DFT results

With LAK, we obtain for hexagonal NiCrAs in P-62m, no. 189 (-3.6% (0001) biaxial strain, out-of-plane dimension fixed) a calculated band-gap energy of 0.00 eV.
With HSE06@PBE, we obtain for monoclinic PtZrS4 in P2/m, no. 10 (+2.25% shear, axes [010] and [001]) a calculated band-gap energy of 1.14 eV.
With GFN1-xTB (tight binding), we obtain for hexagonal VN in P63/mmc, no. 194 (under biaxial strain of +0.5% in the (0001) plane) an E_strain of 1.142 meV per atom and an average in-plane normal stress (+ tensile, − compressive) of 1.683 GPa.
Calculations on trigonal Al3NPSb in P3m1, no. 156 (-1.5% strain applied along the [11-20] axis) with PBEsol yield an avg. transverse strain ε_T of 0.414 %.
Calculations on V2STe2 in P3m1 (-2.4% biaxial strain in the (0001) plane) with PBE (remark: doubtful) yield a density of states within about 0.4 eV of the Fermi energy of 0.637 states/eV per atom, a maximum atom-resolved spin moment of 0.941 Bohr magnetons and an E_strain of 18.35 meV per atom.
With SevenNet-l3i5 (machine-learned potential), we obtain for LiNi2Si in P63/mmc (remark: without LO-TO splitting) a maximum zone-center phonon frequency (no LO-TO splitting) of 439 cm⁻¹.
Experiment gives Si (R-3) a bulk modulus of 108 GPa (Si-XII (r8), pressure derivative fixed at 5, compression). Calculations on R8 Si in R-3, no. 148 with PBEsol yield a bulk modulus of 86 GPa.
With PBEsol, we obtain for B2Al3As4Sb in Cm a formation energy per atom of 0.06 eV atom⁻¹.
Calculations on monoclinic AlGa2P3 in Cm, no. 8 with GFN1-xTB (tight binding) yield an atomic volume of 22.1 Å3/atom.
With LDA, we obtain for orthorhombic Ga10Ni2ScY in Pmmm, no. 47 a largest Sc–ligand distance in the first coordination shell of 2.863 Å.
Calculations on trigonal MgGeN2 in P3m1, no. 156 with PBEsol yield an atomic volume of 12.1 Å3/atom.
With CHGNet 0.3.0 (machine-learned potential), we obtain for wurtzite ZnO in P63mc (+2.4% uniaxial strain along [0001], other dimensions held) a lowest q = 0 optical phonon frequency ν_opt (minus sign if imaginary) of 89.56 cm⁻¹.
Calculations on hexagonal Mg2Li in P63/mmc, no. 194 (+1% strain applied along the [0001] axis) with PET-OMat-S (machine-learned potential) yield an atomic volume of 21.7 Å3/atom.
Calculations on CsGaSeTe in Fmmm with PET-OMAD-S (machine-learned potential) yield an atomic volume of 32.7 Å3/atom.
Calculations on cristobalite-type BAsO4 in I-4 (+3% uniaxial strain along [110]) with PET-OMAD-S+D3(BJ) (machine-learned potential) yield an E_strain of 2.549 meV per atom and a uniaxial stress σ (positive in tension) of 2.222 GPa.
Calculations on monoclinic Sn2Pd2CuAg3 in Pm, no. 6 with vdW-DF-cx yield a density of states within about 0.2 eV of the Fermi energy of 0.354 states/eV per atom.
Experimentally, CuBr (cubic, F-43m) has a band gap of 2.94 eV (300 K, direct). Calculations on CuBr in Fm-3m with HSE06 yield a calculated minimum direct band gap of 3.642 eV.
Calculations on orthorhombic ordered Si0.5Sn0.5 in Pmma, no. 51 (under biaxial strain of -0.75% in the (001) plane) with GFN1-xTB (tight binding) yield an atomic volume of 26.8 Å3/atom.
Calculations on trigonal Bi2FeCr in P-3m1, no. 164 with LDA (remark: doubtful: the run may have ended in a false, metastable or unconverged electronic or spin state) yield a density of states within about 0.2 eV of the Fermi energy of 2.252 states/eV per atom, a ⟨v_F⟩ of 1.369 10⁵ m/s and a maximum atom-resolved spin moment of 0.000 Bohr magnetons.
With PBEsol, we obtain for rhombohedral Al2Zr5C3 in R-3m, no. 166 (under biaxial strain of -1% in the (0001) plane) a length of lattice vector a of 3.269 Å, a cell parameter along the c axis of 51.71 Å, a mass density of 5.687 g cm⁻³, an average nearest-neighbor distance ⟨d_NN⟩ of 2.414 Å, a smallest first-neighbour distance of carbon of 2.229 Å and a largest C–ligand distance in the first coordination shell of 2.354 Å.
With PBE, we obtain for tetragonal TlNa in P4/mmm, no. 123 (P4/mmm ordered phase) (remark: doubtful) a relative energy vs. Fd-3m ordering of 42.35 meV per atom.
Calculations on triclinic ordered Cd0.5Zn0.5PtF6 in P-1, no. 2 (under biaxial strain of -3% in the (001) plane) with HSE06@PBE yield a calculated minimum direct band gap of 4.104 eV.
With vdW-DF-cx, we obtain for cubic Ag2Cd in Fd-3m, no. 227 a density of states within about 0.2 eV of the Fermi energy of 0.325 states/eV per atom.
Calculations on a two-dimensional (2D) nanosheet of TaAsCl (uniaxially strained by +3.2% along a shortest lattice vector) with PET-MAD-S 1.6 (machine-learned potential) yield an E_strain of 4.251 meV per atom and an in-plane uniaxial stress (+ tensile, − compressive) of 1.349 N/m.